1. Mg2CdZnO4 (Cm, No. 8): DFT (LDA) (remark: doubtful) directionally averaged hole effective mass (harmonic mean) 0.772 m_0
2. orthorhombic perovskite calcium zirconate: MS0 directionally averaged hole effective mass (harmonic mean) 0.913 m_0, median optical transition energy 8.823 eV
3. LuYO4 (Cm, No. 8): r²SCAN+D3(BJ)-ATM directionally averaged hole effective mass (harmonic mean) 2.086 m_0
4. Sc5CuSe8 (F-43m, No. 216): DFT-r2SCAN directionally averaged hole effective mass (harmonic mean) 0.858 m_0
5. Sc2Bi2Sb2Te9 (Cm, No. 8): N12 (remark: doubtful: differences from other cells or methods may come from unequal k-meshes, smearings or other settings) directionally averaged hole effective mass (harmonic mean) 0.290 m_0
6. MgBeCd4Zn2Te8 (Cm, No. 8): DFT-PBEsol directionally averaged hole effective mass (harmonic mean) 0.242 m_0, mixing energy relative to MgCd2ZnTe4 and BeCd2ZnTe4 in the P3m1 structure -4.504 meV/atom
7. Rb2CaZn2Se4 (C2/m, No. 12): DFT (LDA) (remark: doubtful) directionally averaged hole effective mass (harmonic mean) 0.686 m_0
8. LaAt3 (Cmcm, No. 63): r²SCAN+D4 directionally averaged hole effective mass (harmonic mean) 0.468 m_0